[DFT-r2SCAN] BaSnGe3O9 [P-6c2]: frequency of the strongest IR mode = 782 cm⁻¹, absolute infrared intensity of the most intense band = 2082 km/mol, ΣI_IR = 8538 km/mol, highest LO frequency of the IR-active modes = 911 cm⁻¹
[DFT-r2SCAN] CaSnO2S [P4mm]: maximum phonon frequency = 728 cm⁻¹, highest zone-centre LO frequency = 680 cm⁻¹, phonon band center = 297 cm⁻¹, Debye temperature θ_D from the average phonon frequency = 570 K, largest gap in the phonon spectrum = 0 cm⁻¹, energy of zero-point lattice vibrations = 55.3 meV/atom
[r2SCAN+U] NiInTeO6 [P42nm], at 600 K: frequency at 50% cumulative lattice thermal conductivity for 100 nm grains = 93 cm⁻¹, frequency at 90% cumulative lattice thermal conductivity for 100 nm grains = 235 cm⁻¹
[DFT-r2SCAN] antiperovskite Na3OCl: ε_s = 14.5
[r2SCAN + SOC] ordered CuIn0.5Al0.5Te2 [I-42m] (remark: The undoped crystal's own electrons and holes change the coefficient by 10 μV/K or more up to 10¹⁸ per cm³ at 600 K and up to 10¹⁹ at 900 K, and the second set's often at heavier doping and lower temperature too. Those values, of which some even have their sign reversed, hang on the gap, and on giving electrons and holes the same relaxation time. r2SCAN usually makes a gap too narrow. HSE06 gives these bands a gap of 1.00 eV): intrinsic σ/τ at 300 K = 9.3e-05 ×10¹⁸ per Ω m s, intrinsic σ/τ at 600 K = 0.037 ×10¹⁸ per Ω m s, intrinsic σ/τ at 900 K = 0.36 ×10¹⁸ per Ω m s
[r2SCAN + SOC] BaSnS2 [P21/c], holes: maximum S²σ/τ at 300 K for abs(S) ≥ 100 μV/K = 6.5 ×10¹⁰ W/(m K² s)
[DFT-r2SCAN] arsenopyrite-type iridium pernitride (remark: without LO-TO splitting): ω_max(Γ) = 881 cm⁻¹
[HSE06 + SOC] IrSb2 [P21/c]: carrier concentration n = p in the undoped material at 600 K = 6.1e+16 per cm³, carrier concentration n = p in the undoped material at 900 K = 1.7e+18 per cm³